First-principles data

a-Si0.6Al0.4O1.075N0.483 was studied in DFT-r2SCAN (remark: a learned potential made the glass), where its static relative permittivity ε_r equals 7.019.
amorphous Al55Y24Si21 oxynitride with 44% N was studied in DFT-r2SCAN (remark: a learned potential made the glass), where its static relative permittivity ε_r equals 11.548.
amorphous Hf75Zr17Si8 oxide was studied in DFT-r2SCAN (remark: a learned potential made the glass), where its static relative permittivity ε_r equals 19.344.
Within DFT-r2SCAN, amorphous Si37B33Al30 oxide (remark: a learned potential made the glass) is found to have a static relative permittivity ε_r of 4.617.
a-(SnO2)0.693(Al2O3)0.261(In2O3)0.046 was studied in DFT-r2SCAN (remark: a learned potential made the glass), where its static relative permittivity ε_r equals 13.033.
Within DFT-r2SCAN, a-(SnO2)0.736(MgO)0.228(Ga2O3)0.036 (remark: a learned potential made the glass) is found to have a static relative permittivity ε_r of 14.472.
amorphous Nb72Ge14Zr14 oxide was studied in DFT-r2SCAN (remark: a learned potential made the glass), where its static relative permittivity ε_r equals 21.239.
a-(In2O3)0.231(SnO2)0.392(Al2O3)0.168(MgO)0.21 was studied in DFT-r2SCAN (remark: a learned potential made the glass), where its static relative permittivity ε_r equals 12.961.
amorphous C58Si42 at 2.315 g/cm³ was studied in DFT-r2SCAN (remark: a learned potential made the glass), where its static relative permittivity ε_r equals 11.628.
a-(In2O3)0.235(SnO2)0.444(ZnO)0.321 was studied in DFT-r2SCAN (remark: a learned potential made the glass), where its static relative permittivity ε_r equals 16.582.
Within DFT-r2SCAN, a-(In2O3)0.292(Ga2O3)0.246(ZnO)0.462 (remark: a learned potential made the glass) is found to have a static relative permittivity ε_r of 14.007.
Within DFT-r2SCAN, amorphous Hf52Y48 oxide (remark: a learned potential made the glass) is found to have a static relative permittivity ε_r of 19.321.
Within DFT-r2SCAN, a-(Al2O3)0.325(CaO)0.278(GeO2)0.212(SiO2)0.185 (remark: a learned potential made the glass) is found to have a static relative permittivity ε_r of 8.311.
Within DFT-r2SCAN, amorphous Si79B21 oxynitride with 22% N (remark: a learned potential made the glass) is found to have a static relative permittivity ε_r of 4.407.
Within DFT-r2SCAN, amorphous Si42B21Al20P17 oxide (remark: a learned potential made the glass) is found to have a static relative permittivity ε_r of 3.900.
Within DFT-r2SCAN, amorphous Si55H45 at 2.042 g/cm³ (remark: a learned potential made the glass) is found to have a static relative permittivity ε_r of 11.413.
a-(SiO2)0.659(B2O3)0.144(ZnO)0.144(P2O5)0.054 was studied in DFT-r2SCAN (remark: a learned potential made the glass), where its static relative permittivity ε_r equals 4.544.
a-(HfO2)0.788(Ta2O5)0.212 was studied in DFT-r2SCAN (remark: a learned potential made the glass), where its static relative permittivity ε_r equals 18.941.
Within DFT-r2SCAN, a-(HfO2)0.395(Al2O3)0.191(TiO2)0.289(Nb2O5)0.125 (remark: a learned potential made the glass) is found to have a static relative permittivity ε_r of 17.523.
Within DFT-r2SCAN, a-(SiO2)0.919(B2O3)0.081 (remark: a learned potential made the glass) is found to have a static relative permittivity ε_r of 3.577.
a-(Al2O3)0.509(B2O3)0.343(ZrO2)0.148 was studied in DFT-r2SCAN (remark: a learned potential made the glass), where its static relative permittivity ε_r equals 7.863.
Within DFT-r2SCAN, a-Si0.66Al0.34O0.915N0.61 (remark: a learned potential made the glass) is found to have a static relative permittivity ε_r of 7.163.
Within DFT-r2SCAN, a-(SnO2)0.366(ZnO)0.312(HfO2)0.247(Ga2O3)0.075 (remark: a learned potential made the glass) is found to have a static relative permittivity ε_r of 15.889.
amorphous Si53Zr23Ca18Y6 oxynitride with 17% N was studied in DFT-r2SCAN (remark: a learned potential made the glass), where its static relative permittivity ε_r equals 10.793.
amorphous B57Mg19Al18Si6 oxide was studied in DFT-r2SCAN (remark: a learned potential made the glass), where its static relative permittivity ε_r equals 5.346.
a-Hf0.74Al0.17Sc0.09O1.431N0.293 was studied in DFT-r2SCAN (remark: a learned potential made the glass), where its static relative permittivity ε_r equals 19.271.
a-Si0.94Zr0.06O1.263N0.491 was studied in DFT-r2SCAN (remark: a learned potential made the glass), where its static relative permittivity ε_r equals 5.574.
a-(Ta2O5)0.19(ZrO2)0.369(HfO2)0.298(SiO2)0.143 was studied in DFT-r2SCAN (remark: a learned potential made the glass), where its static relative permittivity ε_r equals 16.169.
Within DFT-r2SCAN, a-(HfO2)0.704(Al2O3)0.235(TiO2)0.062 (remark: a learned potential made the glass) is found to have a static relative permittivity ε_r of 14.890.
Within DFT-r2SCAN, a-(SnO2)0.81(Ga2O3)0.19 (remark: a learned potential made the glass) is found to have a static relative permittivity ε_r of 13.277.
Within DFT-r2SCAN, SiO2-B2O3-Al2O3-Li2O glass (molar ratio 78.8:10.3:6.1:4.8) (remark: a learned potential made the glass) is found to have a static relative permittivity ε_r of 4.321.
a-(In2O3)0.562(ZnO)0.25(SnO2)0.188 was studied in DFT-r2SCAN (remark: a learned potential made the glass), where its static relative permittivity ε_r equals 16.638.